r²SCAN + T-matrix and Boltzmann transport gives La on the Ga site in ZnInGaO₄ (R3m, #160) (ordered structure, neutral defect, directionally averaged) (remark: this method missed its lab check; the real, disordered material conducts heat much less well) a lattice thermal conductivity at 300 K for a defect concentration of 1 × 10¹⁷ cm⁻³ of 24.7 W/(m K), a 300 K lattice thermal conductivity at a defect density of 1E18 cm-3 of 24.5 W/(m K), a κL at 300 K with 1 × 10¹⁹ defects/cm³ of 23.2 W/(m K), a phononic thermal conductivity at 300 K with 1 × 10²⁰ defects per cubic centimeter of 18.3 W/(m K) and a lattice thermal conductivity κL (300 K, 1e21 defects/cm³) of 10.5 W/(m K). r²SCAN + T-matrix and Boltzmann transport gives H on the O site in rock-salt MgO (q = +1, without phonon-carrier scattering) (remark: this method missed its lab check on dopants that give free carriers; the defect's scattering is probably a little low) a defect density threshold for 10% suppression of κph at T = 300 K of 1e+20 cm^-3. PBE0-D3(BJ)//ωB97X-D3(BJ) predicts that the gas-phase dissociative ionization e⁻ + SiF4(py) → SiF3(py) + F⁺ + 2 e⁻ (py: pyridine) (remark: not checked against measurements) has an Eth (thermochemical, 0 K) of 22.88 eV. RPBE-D3//r²SCAN+rVV10 gives EtI adsorbed on hydroxylated anatase TiO2(001), with 4.7 terminal OH per nm² (non-dissociative adsorption, θ = 0.78 nm⁻²) (remark: not checked against measurements; the real surface's reconstruction is left out) a ΔE_ads (negative means binding) of -0.48 eV. rev-vdW-DF2 gives an adlayer of atomic H on Co/Si-terminated CoSi(100) (1.17 nm² cell) (remark: not checked against measurements) an average formation energy per adsorbate with respect to H₂ gas, 0.9 adsorbates/nm² of -0.22 eV, an average formation energy per adsorbate with respect to H₂ gas, 7.7 adsorbates/nm² of -0.26 eV, an average formation energy per adsorbate with respect to H₂ gas, 10.2 adsorbates/nm² of -0.26 eV, an average formation energy per adsorbate with respect to H₂ gas, 12.8 adsorbates/nm² of -0.22 eV, an average formation energy per adsorbate with respect to H₂ gas, 15.4 adsorbates/nm² of -0.17 eV and an average formation energy per adsorbate with respect to H₂ gas, 17.9 adsorbates/nm² of -0.15 eV. optB88-vdW//rev-vdW-DF2 predicts that CH3C(C)OH adsorbed on Ir(211) (remark: the same calculation in rev-vdW-DF2 missed its lab check) has a formation energy referenced to gas-phase CH₄, H₂O and H₂ of 2.15 eV. LDA on r²SCAN geometries gives slip by 1/2[11̄0] on the (110) plane in BeSe (F4̄3m, #216) (remark: not checked against measurements; the true top may lie between two points) a γus (normal and lateral relaxation) of 1395 mJ/m². PBE0-D3(BJ)//ωB97X-D3(BJ) predicts that the gas-phase dissociative electron attachment e⁻ + 1,4-C6H4(NH2)2 → C6H6N⁻ (SMILES Nc1cc[c]cc1) + NH2 (parent molecule: 1,4-diaminobenzene) (remark: not checked against measurements) has an Eth (thermochemical, 0 K) of 3.55 eV. ωB97M-V predicts that the gas-phase reaction Pd(hfac)2 + H2 → PdH(hfac) + Hhfac (hfac: hexafluoroacetylacetonato) (remark: not checked against measurements; the saddle lies below the separated products; oxidative addition wasn't searched) has an apparent enthalpy barrier of the single step at 298 K, relative to infinitely separated reactants of 95.8 kJ mol⁻¹, an apparent Gibbs free energy barrier of the single step at 298 K and 1 bar, relative to infinitely separated reactants of 123 kJ mol⁻¹, an apparent Gibbs free energy barrier of the single step at 500 K and 1 bar, relative to infinitely separated reactants of 144 kJ mol⁻¹, an apparent Gibbs free energy barrier of the single step at 700 K and 1 bar, relative to infinitely separated reactants of 165 kJ mol⁻¹ and a ΔS^‡ of the elementary step at 298 K and 1 bar, vs. separated reactants of -93 J/(mol K). LAK on r²SCAN geometries gives GaAs:Bi (F-43m, N_Bi = 6.9×10²⁰ cm⁻³, 3.12% of As sites) (periodic charge-neutral doping, pristine r2SCAN lattice constants, SOC not included) (remark: not checked against measurements) a L-valley energy relative to the conduction band minimum in the undoped host of 0.269 eV and a L-valley energy relative to the conduction band edge (doped minus undoped) of 0.007 eV. r²SCAN+rVV10 with HSE06 band edges predicts that an interstitial B atom in romarchite (SnO) (under the most favourable growth conditions for the dopant, Δμ_B = -2.13 eV relative to the elemental phase) (remark: an unsure finite-size correction; a lower state may be missing; the defect may not keep this charge in a larger cell; not checked against measurements) has a formation energy (charge +3, Fermi level at VBM) of 4.12 eV. r²SCAN ΔSCF on r²SCAN+rVV10 geometries predicts that a Si atom (in Cl2Si; bonded to 2 Cl, and to N of the surface) of the adsorbed product of the step N-SiCl3* + H → N-SiCl2* + HCl (earlier: SiCl4 binds at N-H and loses Cl as HCl) on β-Si₃N₄(0001) slab terminated by 6.0 NH₂ and 6.0 NH per square nanometer of surface (surface coverage 0.67 nm⁻²) (remark: not checked against measurements; the product may have lower forms) has a Si 2p3/2 CLS in the initial-state approximation, relative to Si bonded to 4 Cl in an isolated SiCl₄ molecule of -2.61 eV.